Calculated properties

an isolated Mg⁰–Nb⁰ atom pair (head-on impact, CM-frame energies, lowest electronic state obtained) was studied in scalar-relativistic r2SCAN (remark: not checked against measurements), where its distance of closest approach (at 1 eV) equals 2.101 Å, its distance of closest approach (at 3 eV) equals 1.896 Å, its distance of closest approach (at 10 eV) equals 1.596 Å, its distance of closest approach (at 30 eV) equals 1.299 Å, its distance of closest approach (at 100 eV) equals 0.993 Å and its distance of closest approach (at 300 eV) equals 0.720 Å.

an isolated Ca⁰–V⁰ atom pair (head-on impact, CM-frame energies, lowest electronic state obtained) was studied in scalar-relativistic Hartree-Fock (remark: not checked against measurements), where its distance of closest approach (at 3 eV) equals 2.137 Å, its distance of closest approach (at 10 eV) equals 1.603 Å, its distance of closest approach (at 30 eV) equals 1.269 Å, its distance of closest approach (at 100 eV) equals 0.950 Å, its distance of closest approach (at 300 eV) equals 0.709 Å and its distance of closest approach (at 1000 eV) equals 0.4864 Å.

Within scalar-relativistic ωB97M-V, a homonuclear pair of neutral germanium atoms in isolation (head-on impact, CM-frame energies, lowest electronic state obtained) (remark: not checked against measurements) is found to have a distance of closest approach (at 1 eV) of 1.758 Å, a distance of closest approach (at 3 eV) of 1.661 Å, a distance of closest approach (at 10 eV) of 1.479 Å, a distance of closest approach (at 30 eV) of 1.260 Å, a distance of closest approach (at 100 eV) of 1.006 Å and a distance of closest approach (at 300 eV) of 0.799 Å.

an isolated He⁰–Sc⁰ atom pair (head-on impact, CM-frame energies, lowest electronic state obtained) was studied in scalar-relativistic r2SCAN (remark: not checked against measurements), where its distance of closest approach (at 1 eV) equals 1.711 Å, its distance of closest approach (at 3 eV) equals 1.408 Å, its distance of closest approach (at 10 eV) equals 1.115 Å, its distance of closest approach (at 30 eV) equals 0.835 Å, its distance of closest approach (at 100 eV) equals 0.551 Å and its distance of closest approach (at 300 eV) equals 0.3665 Å.

an isolated Rh⁰–Hf⁰ atom pair (head-on impact, CM-frame energies, lowest electronic state obtained) was studied in scalar-relativistic MP2 (remark: not checked against measurements; lacks spin-orbit coupling, which matters here; far from CCSD(T), as second order isn't enough), where its distance of closest approach (at 1 eV) equals 1.601 Å, its distance of closest approach (at 3 eV) equals 1.568 Å, its distance of closest approach (at 10 eV) equals 1.484 Å and its distance of closest approach (at 30 eV) equals 1.346 Å.

an isolated Cr⁰–Os⁰ atom pair (head-on impact, CM-frame energies, lowest electronic state obtained) was studied in scalar-relativistic PBE0 (remark: not checked against measurements; lacks spin-orbit coupling, which matters here), where its distance of closest approach (at 1 eV) equals 1.662 Å, its distance of closest approach (at 3 eV) equals 1.569 Å, its distance of closest approach (at 10 eV) equals 1.431 Å, its distance of closest approach (at 30 eV) equals 1.262 Å and its distance of closest approach (at 100 eV) equals 1.048 Å.

an isolated N⁰–Na⁰ atom pair (head-on impact, CM-frame energies, lowest electronic state obtained) was studied in scalar-relativistic ωB97M-V (remark: not checked against measurements), where its distance of closest approach (at 1 eV) equals 1.609 Å, its distance of closest approach (at 3 eV) equals 1.469 Å, its distance of closest approach (at 10 eV) equals 1.181 Å, its distance of closest approach (at 30 eV) equals 0.892 Å, its distance of closest approach (at 100 eV) equals 0.639 Å and its distance of closest approach (at 300 eV) equals 0.4517 Å.

an isolated pair of neutral Ca and Ru atoms (lowest electronic state found, head-on collision, by centre-of-mass energy) was studied in scalar-relativistic LDA (remark: not checked against measurements), where its distance of closest approach (at 1 eV) equals 1.584 Å, its distance of closest approach (at 3 eV) equals 1.527 Å, its distance of closest approach (at 10 eV) equals 1.407 Å, its distance of closest approach (at 30 eV) equals 1.237 Å, its distance of closest approach (at 100 eV) equals 1.007 Å and its distance of closest approach (at 300 eV) equals 0.799 Å.

Within scalar-relativistic r2SCAN, an isolated Li⁰–Ba⁰ atom pair (head-on impact, CM-frame energies, lowest electronic state obtained) (remark: not checked against measurements) is found to have a distance of closest approach (at 1000 eV) of 0.3452 Å and a distance of closest approach (at 3000 eV) of 0.2105 Å.

an isolated Ga⁰–W⁰ atom pair (head-on impact, CM-frame energies, lowest electronic state obtained) was studied in scalar-relativistic CCSD(T) (remark: not checked against measurements; lacks spin-orbit coupling, which matters here), where its distance of closest approach (at 1 eV) equals 1.969 Å, its distance of closest approach (at 3 eV) equals 1.850 Å, its distance of closest approach (at 30 eV) equals 1.386 Å and its distance of closest approach (at 100 eV) equals 1.116 Å.

Within scalar-relativistic ωB97M-V, an isolated Ni⁰–Ba⁰ atom pair (head-on impact, CM-frame energies, lowest electronic state obtained) (remark: not checked against measurements) is found to have a distance of closest approach (at 1 eV) of 1.829 Å, a distance of closest approach (at 3 eV) of 1.719 Å, a distance of closest approach (at 10 eV) of 1.536 Å, a distance of closest approach (at 30 eV) of 1.327 Å, a distance of closest approach (at 100 eV) of 1.080 Å and a distance of closest approach (at 300 eV) of 0.864 Å.

an isolated pair of neutral Ni and Hf atoms (lowest electronic state found, head-on collision, by centre-of-mass energy) was studied in scalar-relativistic CCSD(T) (remark: not checked against measurements; less sure, as one determinant describes the pair poorly), where its distance of closest approach (at 300 eV) equals 0.844 Å.

an isolated Ar⁰–Ga⁰ atom pair (head-on impact, CM-frame energies, lowest electronic state obtained) was studied in scalar-relativistic CCSD(T) (remark: not checked against measurements), where its distance of closest approach (at 1 eV) equals 2.274 Å, its distance of closest approach (at 3 eV) equals 1.932 Å, its distance of closest approach (at 10 eV) equals 1.580 Å, its distance of closest approach (at 30 eV) equals 1.288 Å, its distance of closest approach (at 100 eV) equals 0.977 Å and its distance of closest approach (at 300 eV) equals 0.722 Å.

an isolated pair of neutral Ne and Te atoms (lowest electronic state found, head-on collision, by centre-of-mass energy) was studied in scalar-relativistic PBE0 (remark: not checked against measurements), where its distance of closest approach (at 1000 eV) equals 0.502 Å and its distance of closest approach (at 3000 eV) equals 0.3332 Å.

an isolated pair of neutral Mg and Zn atoms (lowest electronic state found, head-on collision, by centre-of-mass energy) was studied in scalar-relativistic ωB97M-V (remark: not checked against measurements), where its distance of closest approach (at 1 eV) equals 2.296 Å, its distance of closest approach (at 3 eV) equals 1.931 Å, its distance of closest approach (at 10 eV) equals 1.514 Å, its distance of closest approach (at 30 eV) equals 1.169 Å, its distance of closest approach (at 100 eV) equals 0.887 Å and its distance of closest approach (at 300 eV) equals 0.667 Å.

Within scalar-relativistic Hartree-Fock, an isolated Mg⁰–Cr⁰ atom pair (head-on impact, CM-frame energies, lowest electronic state obtained) (remark: not checked against measurements) is found to have a distance of closest approach (at 1000 eV) of 0.4228 Å and a distance of closest approach (at 3000 eV) of 0.2728 Å.

Within scalar-relativistic CCSD(T), an isolated Tc⁰–Cs⁰ atom pair (head-on impact, CM-frame energies, lowest electronic state obtained) (remark: not checked against measurements) is found to have a distance of closest approach (at 1 eV) of 2.341 Å, a distance of closest approach (at 3 eV) of 2.042 Å, a distance of closest approach (at 10 eV) of 1.782 Å, a distance of closest approach (at 30 eV) of 1.535 Å, a distance of closest approach (at 100 eV) of 1.245 Å and a distance of closest approach (at 300 eV) of 0.981 Å.

Within scalar-relativistic Hartree-Fock, an isolated Nb⁰–I⁰ atom pair (head-on impact, CM-frame energies, lowest electronic state obtained) (remark: not checked against measurements) is found to have a distance of closest approach (at 1 eV) of 2.156 Å, a distance of closest approach (at 3 eV) of 2.052 Å, a distance of closest approach (at 10 eV) of 1.847 Å, a distance of closest approach (at 30 eV) of 1.589 Å, a distance of closest approach (at 100 eV) of 1.267 Å and a distance of closest approach (at 300 eV) of 0.975 Å.

an isolated Mg⁰–K⁰ atom pair (head-on impact, CM-frame energies, lowest electronic state obtained) was studied in scalar-relativistic r2SCAN (remark: not checked against measurements), where its distance of closest approach (at 1000 eV) equals 0.4147 Å and its distance of closest approach (at 3000 eV) equals 0.2513 Å.

an isolated Se⁰–Hg⁰ atom pair (head-on impact, CM-frame energies, lowest electronic state obtained) was studied in scalar-relativistic ωB97M-V (remark: not checked against measurements), where its distance of closest approach (at 1000 eV) equals 0.697 Å and its distance of closest approach (at 3000 eV) equals 0.511 Å.

an isolated Ca⁰–Cu⁰ atom pair (head-on impact, CM-frame energies, lowest electronic state obtained) was studied in scalar-relativistic MP2 (remark: not checked against measurements), where its distance of closest approach (at 1000 eV) equals 0.512 Å and its distance of closest approach (at 3000 eV) equals 0.3438 Å.

Within scalar-relativistic Hartree-Fock, an isolated Ne⁰–Sc⁰ atom pair (head-on impact, CM-frame energies, lowest electronic state obtained) (remark: not checked against measurements) is found to have a distance of closest approach (at 1000 eV) of 0.3953 Å and a distance of closest approach (at 3000 eV) of 0.2412 Å.

Within scalar-relativistic PBE0, an isolated P⁰–Hg⁰ atom pair (head-on impact, CM-frame energies, lowest electronic state obtained) (remark: not checked against measurements) is found to have a distance of closest approach (at 1000 eV) of 0.594 Å and a distance of closest approach (at 3000 eV) of 0.4151 Å.

an isolated B⁰–Y⁰ atom pair (head-on impact, CM-frame energies, lowest electronic state obtained) was studied in scalar-relativistic Hartree-Fock (remark: not checked against measurements), where its distance of closest approach (at 1000 eV) equals 0.3749 Å and its distance of closest approach (at 3000 eV) equals 0.2275 Å.

an isolated pair of neutral La and W atoms (lowest electronic state found, head-on collision, by centre-of-mass energy) was studied in scalar-relativistic ωB97M-V (remark: not checked against measurements), where its distance of closest approach (at 1000 eV) equals 0.758 Å and its distance of closest approach (at 3000 eV) equals 0.560 Å.

an isolated pair of neutral Nb and Au atoms (lowest electronic state found, head-on collision, by centre-of-mass energy) was studied in scalar-relativistic ωB97M-V (remark: not checked against measurements), where its distance of closest approach (at 1 eV) equals 1.982 Å, its distance of closest approach (at 3 eV) equals 1.884 Å, its distance of closest approach (at 10 eV) equals 1.694 Å, its distance of closest approach (at 30 eV) equals 1.466 Å, its distance of closest approach (at 100 eV) equals 1.200 Å and its distance of closest approach (at 300 eV) equals 0.967 Å.

Within scalar-relativistic LDA, an isolated K⁰–Sn⁰ atom pair (head-on impact, CM-frame energies, lowest electronic state obtained) (remark: not checked against measurements) is found to have a distance of closest approach (at 1 eV) of 2.239 Å, a distance of closest approach (at 3 eV) of 2.034 Å, a distance of closest approach (at 10 eV) of 1.726 Å, a distance of closest approach (at 30 eV) of 1.434 Å, a distance of closest approach (at 100 eV) of 1.114 Å and a distance of closest approach (at 300 eV) of 0.838 Å.

an isolated O⁰–Kr⁰ atom pair (head-on impact, CM-frame energies, lowest electronic state obtained) was studied in scalar-relativistic r2SCAN (remark: not checked against measurements), where its distance of closest approach (at 1 eV) equals 2.006 Å, its distance of closest approach (at 3 eV) equals 1.484 Å, its distance of closest approach (at 10 eV) equals 1.261 Å, its distance of closest approach (at 30 eV) equals 1.064 Å, its distance of closest approach (at 100 eV) equals 0.844 Å and its distance of closest approach (at 300 eV) equals 0.634 Å.

Within scalar-relativistic r2SCAN, a homonuclear pair of neutral lithium atoms in isolation (head-on impact, CM-frame energies, lowest electronic state obtained) (remark: not checked against measurements) is found to have a distance of closest approach (at 1000 eV) of 0.0860 Å.

Within scalar-relativistic r2SCAN, an isolated F⁰–Na⁰ atom pair (head-on impact, CM-frame energies, lowest electronic state obtained) (remark: not checked against measurements) is found to have a distance of closest approach (at 1 eV) of 1.346 Å, a distance of closest approach (at 3 eV) of 1.293 Å, a distance of closest approach (at 10 eV) of 1.171 Å, a distance of closest approach (at 30 eV) of 0.977 Å, a distance of closest approach (at 100 eV) of 0.674 Å and a distance of closest approach (at 300 eV) of 0.4781 Å.

Within scalar-relativistic CCSD(T), an isolated B⁰–Sb⁰ atom pair (head-on impact, CM-frame energies, lowest electronic state obtained) (remark: not checked against measurements) is found to have a distance of closest approach (at 1000 eV) of 0.4027 Å and a distance of closest approach (at 3000 eV) of 0.2545 Å.

an isolated He⁰–I⁰ atom pair (head-on impact, CM-frame energies, lowest electronic state obtained) was studied in scalar-relativistic PBE0 (remark: not checked against measurements), where its distance of closest approach (at 1000 eV) equals 0.2899 Å and its distance of closest approach (at 3000 eV) equals 0.1662 Å.